Calculated properties

The phosphorus-oxygen pair (P_{Si}–O_{i}) in alpha-quartz silica (space group P3_221) (most stable geometry for each charge state) was studied in DD-r2SCAN (remark: the supercell may bias an open shell's anisotropy; not checked against measurements), where its lowest eigenvalue of the elastic dipole tensor in charge state 0 (positive for lattice expansion) equals 0.5 eV, its second-largest principal component of the elastic dipole tensor for charge state 0 (positive if the defect expands the lattice) equals 0.6 eV and its P1 in the 0 charge state (elastic dipole principal values ordered P1 ≥ P2 ≥ P3, positive for dilatation of the crystal) equals 2.7 eV.